Relaxed structures from a DFT study of an adatom of Pd on free-standing monolayer GaS

They can include metastable forms and reference structures, such as a clean host or a free molecule. Learned potentials proposed many of the starting structures, and made any amorphous part.

A slab (Ga72PdS72, charge +2), relaxed in r2SCAN+rVV10:
145
Lattice="21.4627 0 0 -10.7314 18.5873 0 0 0 21" pbc="T T F"
S 17.848 2.087 7.442
S -8.883 17.52 7.385
S -0.014 2.087 7.455
S 7.158 2.065 7.521
S 10.723 2.065 7.515
S 14.287 2.07 7.499
S -1.798 5.188 7.499
S 5.372 5.17 7.548
S 8.941 5.165 7.526
S 12.51 5.169 7.511
S 16.082 5.179 7.499
S -3.578 8.27 7.514
S 0.005 8.271 7.526
S 3.58 8.264 7.543
S 7.152 8.262 7.538
S 10.728 8.261 7.526
S 14.304 8.268 7.515
S 8.94 11.35 7.548
S -5.36 11.355 7.518
S -1.781 11.357 7.52
S 1.795 11.355 7.538
S 5.364 11.354 7.543
S 12.522 11.356 7.521
S -7.131 14.438 7.499
S -3.561 14.447 7.508
S 3.571 14.447 7.526
S 0.005 14.451 7.52
S -5.338 17.544 7.499
S -1.783 17.551 7.518
S 1.78 17.55 7.514
S 5.34 17.55 7.499
S 8.917 17.555 7.456
S 3.576 2.069 7.601
S 1.791 5.165 7.624
S 7.154 14.453 7.624
S 10.727 14.456 7.601
Ga -10.679 18.557 8.379
Ga 17.851 0.033 8.502
Ga 19.628 3.111 8.502
Ga 10.729 0.003 8.594
Ga 14.28 0.014 8.58
Ga 1.746 3.073 8.572
Ga 5.41 3.112 8.61
Ga 8.95 3.102 8.6
Ga 12.503 3.108 8.587
Ga 16.061 3.118 8.559
Ga -0.036 6.23 8.603
Ga 3.613 6.223 8.629
Ga 7.175 6.202 8.615
Ga 10.732 6.195 8.601
Ga 14.291 6.205 8.587
Ga 17.859 6.213 8.58
Ga -1.794 9.303 8.599
Ga 1.789 9.299 8.617
Ga 5.372 9.29 8.623
Ga 8.947 9.272 8.615
Ga 12.52 9.285 8.6
Ga 16.093 9.294 8.594
Ga 7.149 12.346 8.629
Ga 10.742 12.345 8.61
Ga -7.142 12.377 8.592
Ga -3.569 12.387 8.594
Ga -0.001 12.392 8.605
Ga 3.572 12.388 8.617
Ga -8.886 15.497 8.554
Ga -5.339 15.473 8.579
Ga -1.781 15.484 8.594
Ga 1.778 15.489 8.599
Ga 5.318 15.504 8.603
Ga 8.943 15.538 8.572
Ga -7.132 18.534 8.554
Ga -3.559 18.584 8.592
Ga -10.606 18.515 10.78
Ga 17.807 0.062 10.938
Ga 19.581 3.134 10.938
Ga 10.732 0.003 11.034
Ga 14.282 0.017 11.02
Ga 5.425 3.112 11.047
Ga 8.956 3.1 11.04
Ga 12.504 3.108 11.027
Ga 16.044 3.128 11.003
Ga -0.03 6.218 11.038
Ga 10.735 6.193 11.041
Ga 14.291 6.204 11.027
Ga 17.857 6.21 11.02
Ga -1.794 9.299 11.039
Ga 12.524 9.28 11.04
Ga 16.094 9.291 11.034
Ga 10.748 12.332 11.047
Ga -7.141 12.376 11.032
Ga -3.569 12.387 11.033
Ga -0.002 12.392 11.043
Ga -8.885 15.481 10.994
Ga -5.339 15.474 11.018
Ga -1.781 15.485 11.033
Ga 1.781 15.491 11.039
Ga 5.331 15.504 11.038
Ga -7.118 18.542 10.994
Ga -3.557 18.583 11.032
Ga 1.825 3.105 11.065
Ga 3.618 6.224 11.066
Ga 7.18 6.202 11.055
Ga 1.787 9.297 11.057
Ga 5.373 9.289 11.064
Ga 8.95 9.268 11.055
Ga 7.15 12.341 11.066
Ga 3.573 12.39 11.057
Ga 8.954 15.454 11.066
S -0.094 1.953 11.952
S 3.592 2.039 12.05
S 10.762 14.457 12.05
S 8.993 17.692 11.952
S 7.17 2.055 12.124
S 10.735 2.064 12.115
S 14.299 2.073 12.099
S 17.863 2.078 12.07
S -1.806 5.136 12.083
S 1.781 5.158 12.073
S 5.38 5.161 12.129
S 8.952 5.159 12.126
S 12.521 5.162 12.114
S 16.085 5.167 12.099
S -3.578 8.255 12.111
S -0.007 8.257 12.126
S 3.577 8.267 12.146
S 7.158 8.258 12.14
S 10.74 8.255 12.126
S 14.311 8.258 12.115
S 8.952 11.347 12.129
S -5.36 11.355 12.11
S -1.788 11.356 12.119
S 1.787 11.36 12.129
S 5.36 11.356 12.146
S 12.536 11.35 12.124
S -7.141 14.455 12.098
S -3.57 14.453 12.111
S 0.003 14.457 12.119
S 3.577 14.464 12.126
S 7.155 14.465 12.073
S -5.358 17.544 12.098
S -8.952 17.56 12.066
S -1.783 17.551 12.11
S 1.793 17.558 12.111
S 5.38 17.582 12.083
Pd 20.452 0.584 13.615

A slab (Ga72PdS72, charge +2, net moment 2 μB), relaxed in r2SCAN+rVV10:
145
Lattice="21.4627 0 0 -10.7314 18.5873 0 0 0 21" pbc="T T F"
S -0.003 2.09 7.42
S 17.866 2.077 7.42
S -1.792 5.178 7.449
S -8.904 17.532 7.382
S 8.92 17.545 7.419
S 5.352 17.55 7.449
S 3.572 2.073 7.482
S 7.143 2.067 7.467
S 10.721 2.061 7.473
S 14.3 2.063 7.462
S 1.79 5.16 7.492
S 5.357 5.165 7.478
S 8.928 5.164 7.507
S 12.517 5.165 7.514
S 16.095 5.171 7.462
S -3.581 8.263 7.459
S 0.003 8.255 7.483
S 3.58 8.256 7.48
S 7.145 8.266 7.483
S 10.724 8.274 7.508
S 14.308 8.273 7.474
S -5.372 11.357 7.462
S -1.791 11.353 7.506
S 1.798 11.353 7.507
S 5.371 11.359 7.48
S 8.937 11.365 7.478
S 12.514 11.368 7.468
S -7.151 14.448 7.453
S -3.578 14.457 7.486
S 0.004 14.462 7.507
S 3.584 14.457 7.483
S 7.158 14.457 7.492
S 10.722 14.458 7.483
S -5.356 17.556 7.453
S -1.79 17.562 7.463
S 1.785 17.558 7.459
Ga -10.706 18.572 8.373
Ga 7.153 0.002 8.541
Ga 17.869 0.015 8.48
Ga 1.774 3.091 8.532
Ga 8.93 3.082 8.546
Ga 12.512 3.078 8.538
Ga 16.086 3.104 8.522
Ga 19.653 3.106 8.48
Ga -3.578 6.203 8.535
Ga -0.006 6.19 8.547
Ga 10.718 6.203 8.544
Ga 14.321 6.212 8.538
Ga -5.359 9.299 8.544
Ga -1.795 9.273 8.546
Ga 12.527 9.313 8.546
Ga -7.156 12.391 8.541
Ga -3.597 12.389 8.541
Ga 0.005 12.389 8.545
Ga -8.931 15.49 8.512
Ga -5.377 15.496 8.532
Ga -1.796 15.508 8.541
Ga 1.804 15.506 8.546
Ga 5.368 15.498 8.546
Ga 8.941 15.506 8.531
Ga -7.149 18.577 8.511
Ga -0.002 18.58 8.544
Ga 3.57 18.585 8.535
Ga 5.368 3.104 8.552
Ga 3.58 6.198 8.563
Ga 7.131 6.206 8.555
Ga 1.795 9.276 8.556
Ga 5.359 9.297 8.56
Ga 8.922 9.309 8.555
Ga 3.595 12.395 8.556
Ga 7.154 12.388 8.563
Ga 10.727 12.387 8.552
Ga -10.653 18.542 10.784
Ga 17.826 0.045 10.916
Ga 19.606 3.127 10.916
Ga 7.154 0.002 10.98
Ga 14.299 0.001 10.975
Ga 1.843 3.117 10.991
Ga 5.38 3.105 10.991
Ga 8.933 3.082 10.987
Ga 12.51 3.08 10.981
Ga 16.069 3.114 10.964
Ga -3.582 6.204 10.975
Ga -0.005 6.184 10.984
Ga 3.584 6.199 11.002
Ga 7.133 6.206 10.996
Ga 10.719 6.203 10.992
Ga 14.319 6.213 10.981
Ga -5.36 9.299 10.982
Ga -1.795 9.271 10.986
Ga 1.793 9.275 10.996
Ga 5.36 9.297 11
Ga 8.923 9.307 10.996
Ga 12.529 9.31 10.987
Ga -7.155 12.391 10.98
Ga -3.597 12.389 10.984
Ga 0.004 12.389 10.992
Ga 3.596 12.397 10.996
Ga 7.154 12.384 11.002
Ga 10.732 12.376 10.991
Ga 8.953 15.432 10.991
Ga -8.927 15.478 10.953
Ga -5.376 15.496 10.971
Ga -1.796 15.508 10.984
Ga 1.805 15.507 10.986
Ga 5.373 15.5 10.983
Ga -7.136 18.579 10.952
Ga -0.001 18.581 10.982
S -0.063 1.998 11.95
S 14.305 2.066 12.05
S 17.872 2.073 12.037
S -1.798 5.145 12.05
S 8.934 5.16 12.035
S 12.521 5.163 12.013
S 16.095 5.166 12.049
S 10.73 8.271 12.034
S -1.795 11.353 12.027
S 1.794 11.356 12.042
S -3.584 14.461 12.034
S 0.002 14.465 12.026
S -8.956 17.563 12.012
S 5.377 17.572 12.05
S 8.969 17.644 11.951
S 3.583 2.048 12.056
S 7.15 2.06 12.069
S 10.726 2.06 12.056
S 1.782 5.154 12.075
S 5.362 5.159 12.08
S -0.004 8.247 12.059
S -3.582 8.255 12.068
S 3.576 8.258 12.083
S 7.148 8.265 12.075
S 14.311 8.269 12.055
S -5.372 11.359 12.065
S 5.368 11.361 12.083
S 8.944 11.365 12.08
S 12.523 11.366 12.069
S -7.158 14.461 12.051
S 3.588 14.468 12.058
S 7.159 14.468 12.075
S 10.749 14.461 12.056
S -5.371 17.556 12.051
S -1.792 17.561 12.064
S 1.791 17.563 12.068
Pd 20.53 0.539 13.618

A slab (Ga72PdS72), relaxed in r2SCAN+rVV10:
145
Lattice="21.4627 0 0 -10.7314 18.5873 0 0 0 21" pbc="T T F"
S 3.578 2.064 7.616
S 7.154 2.069 7.599
S 10.732 2.07 7.587
S 14.31 2.069 7.598
S 17.885 2.065 7.616
S -1.786 5.153 7.613
S 1.787 5.153 7.614
S 5.366 5.164 7.603
S 8.943 5.169 7.591
S 12.52 5.169 7.591
S 16.098 5.164 7.603
S -3.575 8.256 7.597
S 0 8.251 7.606
S 3.575 8.256 7.598
S 7.156 8.265 7.596
S 10.732 8.268 7.595
S 14.307 8.265 7.595
S -5.362 11.356 7.596
S -1.788 11.354 7.597
S 1.788 11.354 7.597
S 5.363 11.356 7.595
S 8.946 11.367 7.606
S 12.518 11.367 7.606
S -7.149 14.457 7.611
S -3.578 14.457 7.605
S 0 14.453 7.594
S 3.579 14.456 7.605
S 7.15 14.457 7.612
S 10.732 14.466 7.626
S -5.362 17.555 7.611
S -1.785 17.552 7.585
S 1.786 17.552 7.585
S 5.363 17.555 7.611
S 0 2.038 7.689
S -8.941 17.559 7.677
S 8.942 17.559 7.676
Ga 3.603 0.01 8.708
Ga 7.168 0.002 8.67
Ga 10.732 0.002 8.658
Ga 14.296 0.002 8.67
Ga 17.861 0.01 8.707
Ga 1.804 3.099 8.709
Ga 5.37 3.101 8.682
Ga 8.946 3.104 8.665
Ga 12.517 3.104 8.664
Ga 16.093 3.101 8.682
Ga 19.659 3.1 8.709
Ga -3.577 6.195 8.678
Ga 0 6.189 8.688
Ga 3.578 6.194 8.678
Ga 7.157 6.2 8.669
Ga 10.732 6.202 8.666
Ga 14.306 6.2 8.669
Ga -5.363 9.291 8.669
Ga -1.788 9.29 8.674
Ga 1.789 9.29 8.674
Ga 5.364 9.291 8.67
Ga 8.944 9.298 8.673
Ga 12.52 9.298 8.672
Ga -7.148 12.386 8.678
Ga -3.575 12.388 8.673
Ga 0 12.388 8.67
Ga 3.576 12.388 8.673
Ga 7.148 12.386 8.678
Ga 10.732 12.396 8.692
Ga -8.932 15.472 8.708
Ga -5.362 15.49 8.688
Ga -1.785 15.491 8.668
Ga 1.786 15.491 8.668
Ga 5.362 15.49 8.688
Ga 8.933 15.473 8.708
Ga 10.731 18.561 8.765
Ga 3.67 0.031 11.143
Ga 7.194 0.002 11.106
Ga 10.732 0.004 11.095
Ga 14.27 0.003 11.106
Ga 17.794 0.03 11.142
Ga 1.809 3.121 11.141
Ga 5.378 3.109 11.121
Ga 8.949 3.107 11.101
Ga 12.514 3.107 11.101
Ga 16.085 3.109 11.121
Ga 19.655 3.121 11.141
Ga -3.582 6.203 11.116
Ga 0 6.196 11.126
Ga 3.582 6.203 11.116
Ga 7.161 6.204 11.107
Ga 10.732 6.203 11.103
Ga 14.303 6.204 11.106
Ga -5.362 9.289 11.107
Ga -1.788 9.292 11.111
Ga 1.789 9.292 11.111
Ga 5.363 9.289 11.107
Ga 8.945 9.3 11.11
Ga 12.518 9.3 11.11
Ga -7.137 12.375 11.114
Ga -3.571 12.385 11.11
Ga 0 12.388 11.107
Ga 3.572 12.385 11.11
Ga 7.138 12.374 11.114
Ga 10.732 12.406 11.132
Ga -8.9 15.461 11.139
Ga -5.351 15.489 11.128
Ga -1.781 15.49 11.106
Ga 1.781 15.49 11.106
Ga 5.351 15.489 11.127
Ga 8.902 15.462 11.14
Ga 0 0.015 11.202
S 0 2.13 12.208
S 3.599 2.086 12.221
S 7.171 2.07 12.181
S 10.732 2.069 12.174
S 14.293 2.07 12.181
S 17.864 2.086 12.221
S -1.799 5.185 12.207
S 1.8 5.185 12.207
S 5.376 5.176 12.188
S 8.947 5.169 12.179
S 12.516 5.17 12.179
S 16.087 5.176 12.188
S -3.578 8.265 12.188
S 0 8.265 12.189
S 3.579 8.264 12.188
S 7.157 8.266 12.182
S 10.732 8.265 12.183
S 14.307 8.266 12.182
S -5.353 11.345 12.188
S 5.353 11.345 12.188
S -1.784 11.356 12.185
S 1.785 11.356 12.185
S 8.939 11.361 12.19
S 12.524 11.361 12.19
S -7.118 14.418 12.205
S -3.56 14.449 12.185
S 3.561 14.449 12.185
S 7.119 14.418 12.205
S 0 14.451 12.181
S 10.732 14.481 12.21
S -8.746 17.488 12.237
S 8.746 17.489 12.239
S -5.29 17.555 12.205
S -1.765 17.554 12.184
S 1.766 17.553 12.184
S 5.291 17.555 12.205
Pd 10.732 17.673 13.415

A slab (Ga72PdS72), relaxed in r2SCAN+rVV10:
145
Lattice="21.4627 0 0 -10.7314 18.5873 0 0 0 21" pbc="T T F"
S 3.588 2.063 7.795
S 7.163 2.063 7.773
S 10.738 2.06 7.783
S -1.783 5.176 7.831
S 1.8 5.173 7.786
S 5.377 5.17 7.776
S 8.956 5.167 7.782
S 12.533 5.168 7.801
S -3.577 8.255 7.813
S 0.004 8.273 7.785
S 3.587 8.273 7.777
S 7.166 8.271 7.778
S 10.74 8.267 7.791
S 14.316 8.253 7.815
S -5.367 11.356 7.802
S -1.791 11.36 7.797
S 1.791 11.369 7.781
S 5.375 11.373 7.79
S 8.949 11.37 7.8
S 12.52 11.364 7.804
S -7.16 14.459 7.807
S -3.581 14.457 7.797
S 0.002 14.462 7.8
S 3.58 14.469 7.8
S 7.163 14.471 7.82
S 10.72 14.474 7.828
S -8.955 17.557 7.828
S -5.372 17.555 7.803
S -1.786 17.554 7.798
S 1.802 17.561 7.821
S 0.014 2.063 7.855
S 14.335 2.07 7.897
S 17.886 2.064 7.914
S 16.104 5.135 7.875
S 5.394 17.578 7.921
S 8.906 17.585 7.934
Ga 3.577 0.001 8.885
Ga 7.156 0.004 8.863
Ga 10.733 0.003 8.877
Ga -1.772 3.115 8.887
Ga 1.822 3.117 8.869
Ga 5.387 3.105 8.851
Ga 8.95 3.098 8.851
Ga 12.5 3.109 8.884
Ga -3.579 6.205 8.912
Ga 0.025 6.218 8.868
Ga 3.596 6.21 8.852
Ga 7.168 6.205 8.85
Ga 10.74 6.201 8.866
Ga 14.306 6.195 8.907
Ga -5.365 9.295 8.885
Ga -1.785 9.297 8.873
Ga 1.799 9.306 8.853
Ga 5.378 9.304 8.853
Ga 8.951 9.3 8.864
Ga 12.523 9.296 8.876
Ga -7.153 12.391 8.878
Ga -3.579 12.393 8.873
Ga 0.003 12.394 8.865
Ga 3.58 12.397 8.861
Ga 7.161 12.399 8.878
Ga 10.733 12.398 8.884
Ga -5.368 15.489 8.876
Ga -1.79 15.49 8.871
Ga 1.791 15.492 8.884
Ga 5.366 15.47 8.909
Ga 8.935 15.485 8.939
Ga 12.519 15.485 8.896
Ga -10.723 18.581 8.94
Ga 16.109 3.097 9.011
Ga 3.567 18.58 8.951
Ga 17.874 0.033 9.07
Ga 3.585 0.001 11.323
Ga 7.153 0.003 11.301
Ga 10.715 -0.002 11.317
Ga 5.407 3.108 11.287
Ga 8.936 3.1 11.289
Ga 12.451 3.108 11.31
Ga -1.63 3.216 11.312
Ga 1.908 3.174 11.302
Ga -3.577 6.217 11.345
Ga 3.61 6.225 11.291
Ga 7.169 6.207 11.287
Ga 10.735 6.204 11.304
Ga 14.305 6.198 11.344
Ga 0.042 6.259 11.302
Ga -5.366 9.299 11.323
Ga -1.784 9.304 11.312
Ga 1.804 9.312 11.29
Ga 5.381 9.303 11.29
Ga 8.95 9.297 11.301
Ga 12.522 9.296 11.313
Ga -7.15 12.386 11.316
Ga -3.58 12.393 11.31
Ga -0.001 12.39 11.303
Ga 3.569 12.377 11.298
Ga 7.16 12.388 11.317
Ga 10.736 12.388 11.322
Ga 5.336 15.423 11.336
Ga -8.932 15.469 11.333
Ga -5.366 15.486 11.314
Ga -1.796 15.486 11.307
Ga 1.777 15.478 11.324
Ga 8.936 15.469 11.375
Ga -10.696 18.564 11.369
Ga 3.541 18.563 11.382
Ga 17.802 0.042 11.529
Ga 16.068 3.088 11.462
S 3.643 2.081 12.383
S 7.164 2.069 12.376
S 10.685 2.063 12.392
S 14.181 2.071 12.403
S 1.825 5.214 12.389
S 5.385 5.174 12.362
S 8.943 5.166 12.365
S 12.503 5.169 12.399
S 16.098 5.201 12.445
S -1.735 5.259 12.404
S -3.571 8.285 12.402
S 0.025 8.303 12.386
S 3.594 8.28 12.366
S 7.161 8.265 12.369
S 10.731 8.265 12.382
S 14.306 8.273 12.399
S -5.362 11.361 12.393
S -1.789 11.365 12.382
S 1.786 11.356 12.378
S 5.364 11.354 12.375
S 8.947 11.351 12.388
S 12.525 11.355 12.391
S -7.14 14.442 12.397
S -0.016 14.446 12.385
S 3.541 14.409 12.403
S 7.143 14.427 12.426
S 10.746 14.438 12.418
S -3.579 14.455 12.386
S 5.281 17.43 12.443
S -8.904 17.52 12.419
S -1.805 17.549 12.381
S 1.739 17.531 12.419
S 8.955 17.54 12.448
S -5.358 17.555 12.384
S 0.242 2.028 12.451
S 17.312 1.827 12.92
Pd 19.515 1.938 13.227

A slab (Ga72PdS72), relaxed in r2SCAN+rVV10:
145
Lattice="21.4627 0 0 -10.7314 18.5873 0 0 0 21" pbc="T T F"
S 0 2.079 7.59
S 3.577 2.066 7.578
S 7.152 2.066 7.576
S 10.731 2.066 7.57
S 14.309 2.066 7.575
S 17.885 2.066 7.576
S -1.789 5.166 7.579
S 1.789 5.166 7.579
S 5.365 5.163 7.577
S 8.942 5.164 7.571
S 12.52 5.164 7.57
S 16.097 5.163 7.575
S -3.577 8.263 7.569
S 0 8.26 7.578
S 3.577 8.262 7.57
S 7.154 8.262 7.572
S 10.731 8.262 7.571
S 14.308 8.262 7.57
S -5.365 11.359 7.57
S -1.788 11.359 7.572
S 1.789 11.359 7.573
S 5.365 11.359 7.571
S 8.944 11.361 7.577
S 12.519 11.361 7.577
S -7.151 14.455 7.579
S -3.579 14.458 7.579
S 0 14.457 7.572
S 3.578 14.458 7.578
S 7.152 14.455 7.579
S 10.731 14.457 7.579
S -8.93 17.548 7.589
S 8.93 17.548 7.588
S -5.362 17.554 7.578
S -1.787 17.554 7.57
S 1.787 17.555 7.57
S 5.362 17.554 7.578
Ga 7.159 0 8.649
Ga 10.731 0.001 8.643
Ga 14.303 0 8.649
Ga 8.943 3.099 8.645
Ga 12.519 3.099 8.645
Ga -3.579 6.201 8.65
Ga 7.155 6.197 8.646
Ga 10.731 6.197 8.644
Ga 14.307 6.197 8.645
Ga -5.366 9.294 8.644
Ga -1.79 9.294 8.647
Ga 1.79 9.294 8.647
Ga 5.365 9.294 8.645
Ga 8.943 9.294 8.646
Ga 12.519 9.294 8.646
Ga -7.151 12.388 8.65
Ga -3.577 12.39 8.647
Ga 0 12.392 8.646
Ga 3.577 12.391 8.648
Ga -1.787 15.491 8.647
Ga 1.788 15.491 8.647
Ga -10.731 18.585 8.603
Ga 3.592 0.005 8.662
Ga 17.871 0.007 8.66
Ga 1.799 3.107 8.663
Ga 5.365 3.099 8.654
Ga 16.096 3.099 8.653
Ga 19.662 3.107 8.663
Ga 0 6.196 8.656
Ga 3.579 6.2 8.65
Ga 7.151 12.388 8.65
Ga 10.731 12.393 8.655
Ga -5.366 15.49 8.657
Ga 5.366 15.49 8.657
Ga 8.94 15.476 8.663
Ga 12.522 15.476 8.662
Ga -0.001 0.002 11.022
Ga 3.61 -0.002 11.099
Ga 7.169 -0.001 11.086
Ga 10.732 0.001 11.081
Ga 14.294 0 11.086
Ga -1.801 3.126 11.1
Ga 1.801 3.125 11.101
Ga 5.364 3.097 11.093
Ga 8.944 3.1 11.082
Ga 12.519 3.1 11.082
Ga 16.098 3.098 11.092
Ga -3.583 6.209 11.087
Ga -0.001 6.2 11.095
Ga 3.583 6.209 11.087
Ga 7.156 6.196 11.083
Ga 10.731 6.197 11.081
Ga 14.307 6.196 11.082
Ga -5.366 9.293 11.081
Ga -1.79 9.296 11.084
Ga 1.79 9.296 11.085
Ga 5.366 9.294 11.082
Ga 8.943 9.293 11.083
Ga 12.519 9.293 11.083
Ga -7.145 12.38 11.087
Ga -3.576 12.389 11.085
Ga 0 12.392 11.083
Ga 3.576 12.389 11.085
Ga 7.146 12.381 11.088
Ga 10.731 12.394 11.095
Ga -8.924 15.463 11.1
Ga -5.362 15.488 11.096
Ga -1.786 15.49 11.085
Ga 1.785 15.49 11.084
Ga 5.361 15.489 11.095
Ga 8.925 15.464 11.101
Ga 7.121 18.585 11.098
S -0.001 2.126 12.164
S 3.577 2.066 12.175
S 7.159 2.067 12.159
S 10.732 2.067 12.155
S 14.303 2.067 12.158
S 17.884 2.066 12.173
S -1.802 5.19 12.172
S 1.801 5.188 12.172
S 5.368 5.167 12.16
S 8.944 5.165 12.157
S 12.518 5.165 12.156
S 16.094 5.167 12.159
S -3.581 8.27 12.161
S 0 8.268 12.16
S 3.58 8.27 12.162
S 7.154 8.261 12.157
S 10.731 8.26 12.157
S 14.308 8.261 12.156
S -5.36 11.351 12.161
S -1.787 11.36 12.158
S 1.787 11.36 12.159
S 5.36 11.352 12.162
S 8.941 11.356 12.16
S 12.522 11.355 12.16
S -7.137 14.432 12.172
S 7.137 14.434 12.172
S -3.57 14.453 12.159
S 0 14.455 12.158
S 3.57 14.453 12.16
S 10.732 14.458 12.176
S -8.882 17.521 12.163
S 8.885 17.524 12.163
S -5.334 17.553 12.172
S -1.779 17.554 12.161
S 1.779 17.554 12.161
S 5.335 17.554 12.171
Pd 10.746 18.556 13.431

A slab (Ga72PdS72, charge +1, net moment 1 μB), relaxed in r2SCAN+rVV10:
145
Lattice="21.4627 0 0 -10.7314 18.5873 0 0 0 21" pbc="T T F"
S 0.001 2.115 7.398
S 10.731 14.431 7.434
S -8.921 17.542 7.436
S 8.92 17.541 7.433
S 3.585 2.062 7.502
S 7.159 2.064 7.501
S 10.731 2.063 7.502
S 14.304 2.064 7.498
S 17.879 2.063 7.497
S -1.793 5.179 7.475
S 1.794 5.179 7.477
S 5.368 5.16 7.491
S 8.944 5.157 7.494
S 12.519 5.157 7.493
S 16.096 5.16 7.488
S -3.577 8.265 7.486
S 0.001 8.271 7.486
S 3.578 8.264 7.488
S 7.152 8.254 7.486
S 10.732 8.252 7.483
S 14.312 8.254 7.484
S 8.937 11.345 7.475
S 12.526 11.346 7.475
S -5.36 11.356 7.485
S -1.787 11.364 7.492
S 1.788 11.364 7.493
S 5.361 11.356 7.485
S -7.138 14.445 7.466
S 7.138 14.446 7.466
S -3.572 14.461 7.495
S 0 14.462 7.5
S 3.573 14.46 7.493
S -5.361 17.558 7.513
S -1.788 17.558 7.505
S 1.788 17.557 7.504
S 5.361 17.558 7.509
Ga -0.002 0.032 8.384
Ga -1.784 3.117 8.527
Ga 1.785 3.116 8.528
Ga 10.731 12.367 8.535
Ga 8.944 15.464 8.491
Ga 12.519 15.463 8.491
Ga -7.161 18.581 8.545
Ga 7.161 18.582 8.539
Ga 7.167 0.007 8.581
Ga 10.732 0.003 8.58
Ga 14.296 0.007 8.579
Ga 5.381 3.106 8.571
Ga 8.948 3.1 8.575
Ga 12.516 3.1 8.574
Ga 16.083 3.106 8.568
Ga -3.584 6.204 8.559
Ga 0 6.209 8.552
Ga 3.585 6.204 8.562
Ga 7.158 6.193 8.565
Ga 10.732 6.191 8.565
Ga 14.305 6.193 8.563
Ga -1.79 9.299 8.563
Ga 1.79 9.299 8.564
Ga 5.367 9.291 8.562
Ga 8.943 9.279 8.556
Ga 12.521 9.279 8.555
Ga 16.096 9.291 8.561
Ga -3.575 12.391 8.565
Ga 0 12.394 8.57
Ga 3.576 12.391 8.565
Ga 7.151 12.378 8.55
Ga 14.312 12.378 8.55
Ga -5.36 15.48 8.563
Ga -1.786 15.491 8.577
Ga 1.787 15.491 8.575
Ga 5.36 15.481 8.561
Ga 0 0.098 10.792
Ga 8.953 15.413 10.926
Ga 12.514 15.41 10.926
Ga 3.63 0.046 11.003
Ga 7.168 0.009 11.019
Ga 10.732 0.003 11.019
Ga 14.295 0.01 11.017
Ga 17.835 0.044 10.998
Ga -1.791 3.126 10.967
Ga 1.792 3.126 10.969
Ga 5.385 3.116 11.008
Ga 8.948 3.103 11.014
Ga 12.516 3.103 11.013
Ga 16.079 3.115 11.005
Ga -3.583 6.204 10.997
Ga 0 6.209 10.991
Ga 3.583 6.204 11
Ga 7.159 6.197 11.004
Ga 10.732 6.194 11.004
Ga 14.305 6.197 11.002
Ga -1.789 9.297 11.001
Ga 1.79 9.298 11.002
Ga 5.368 9.291 11.001
Ga 8.943 9.28 10.994
Ga 12.521 9.28 10.993
Ga 16.096 9.291 10.999
Ga -3.577 12.39 11.003
Ga 0 12.392 11.008
Ga 3.579 12.39 11.003
Ga 7.154 12.375 10.99
Ga 10.732 12.351 10.977
Ga 14.31 12.376 10.99
Ga -5.368 15.483 10.999
Ga -1.788 15.489 11.014
Ga 1.789 15.49 11.014
Ga 5.368 15.484 10.997
S -9.027 17.536 11.949
S 0 2.053 12.025
S 10.732 14.443 12.048
S 9.029 17.537 11.951
S 3.566 2.084 12.072
S 7.154 2.071 12.094
S 10.732 2.068 12.092
S 14.31 2.071 12.091
S 17.897 2.082 12.067
S -1.786 5.164 12.065
S 1.785 5.164 12.066
S 5.365 5.17 12.084
S 8.944 5.167 12.084
S 12.52 5.167 12.083
S 16.098 5.169 12.081
S -3.578 8.262 12.076
S 0 8.262 12.075
S 3.578 8.263 12.078
S 7.156 8.261 12.077
S 10.732 8.261 12.075
S 14.308 8.261 12.076
S -5.371 11.359 12.074
S -1.791 11.36 12.081
S 1.792 11.361 12.081
S 5.372 11.36 12.075
S 8.945 11.352 12.065
S 12.519 11.351 12.065
S -7.174 14.457 12.061
S -3.588 14.458 12.082
S 0.001 14.457 12.088
S 3.589 14.459 12.081
S 7.176 14.458 12.057
S -5.376 17.553 12.086
S -1.79 17.554 12.096
S 1.791 17.554 12.095
S 5.377 17.555 12.083
Pd 10.734 17.541 13.602
